DFT results

| crystal | system | method | remark | result |
|---|---|---|---|---|
| near-interface regular oxygen atom, a-Al2O3 on a-InGaZn4O7 | 6.4 Å into the amorphous InGaZn4O7 from interface 1, total charge +1, reaction: O-H → H on another O, sought towards the channel's middle | HSE06 | one path at one site in one model; the products have a lower arrangement; not checked against measurements | reverse barrier 0.39 eV; reaction energy (final less initial state) 0.17 eV |
| otherwise H-passivated Si(110) surface | reaction SiH2CH3* + H* → SiH2* + CH4(g) (elimination from an adsorbed fragment; the group's CH3 leaves with the other site's H) at two bonded surface atoms (Si-SiH2CH3 and Si-H), calculated in a cell of 1.25 square nanometers | r2SCAN+rVV10 | not checked against measurements; the path's product lies well above the lowest | reverse barrier (from the adsorbed products) 0.67 eV |